- the reaction HCHO* → HCO* + H* on Ir(111) precovered with 2.5 Me-amd per nm², 1.61 nm² cell, Me-amd: N,N'-dimethylacetamidinate: RPBE//rev-vdW-DF2 (remark: not checked against measurements) energy of reaction with all species adsorbed separately -0.56 eV
- vacuum-separated HfO2 (100) slab containing 6 cation planes and constructed from the antipolar orthorhombic structure (space group Pbca), indexed on a 10.0 × 5.2 × 5.0 Å cell, with 1 HF taken up on each face per 26 Å² cell: r2SCAN+rVV10 (remark: not checked against measurements; the bare film is only metastable; sensitive to the arrangement of H) ionisation energy minus that of the adsorbate-free film (taken from the bulk valence band edge, mean of both sides) 0.43 eV